First-principles data

BaGe2P2 (space group P4_2mc), temperature: 300, bands: hse06, carriers: holes, doping: 19 by AMSET without the carriers' screening of phonons (r2SCAN's bands fitted to HSE06's, with spin-orbit coupling) → Seebeck coefficient calculated with AMSET at 300 K and a hole concentration of 10¹⁹ cm⁻³ 170 uV/K, AMSET-calculated p-type power factor maximized over carrier concentration at 300 K 3.7 μW/(cm K²), doping-optimised p-type AMSET power factor along the most favourable axis at 300 K 3.8 μW/(cm K²), AMSET p-type PF_best/PF_worst at 300 K and the optimal doping for the best axis 1.0, figure of merit zT at 300 K and optimal hole doping, using an assumed value of κl 0.10
In6AsP5(11-20) (space group P31m) by r2SCAN+rVV10 → surface energy per unit area 0.7 J m-2
GeTe (space group P213) by HSE06 hybrid DFT → theoretical min. direct gap 0.84 eV, theoretical band gap including spin-orbit coupling 0.72 eV [measured: GeTe (R3m): optical gap = 0.8 eV (crystalline, approximate absorption edge, probably Burstein-shifted above the true gap)]
FeZn3 (space group R-3m) by r2SCAN meta-GGA → cell volume per atom 13 Å³/atom
andalusite (Al2SiO5) by r2SCAN meta-GGA → heat of formation -3.2 eV per atom [measured: formation enthalpy = -2587.5 kJ/mol (andalusite, 298.15 K)]
CaInTe2 (space group P-3m1) by vdW-DF-cx → total magnetic moment per atom 0.0 μB/atom
TeS4O14 (space group P2_1/c) by r2SCAN+rVV10 → ρ_calc 3.20 g/cc, signed distance to the hull of all other phases (positive above) -13 meV atom⁻¹, energy of cohesion 4.09 eV per atom
Cu2ZnAl (space group P3m1) by GGA-PBEsol → total magnetic moment per atom 0.0 μB/atom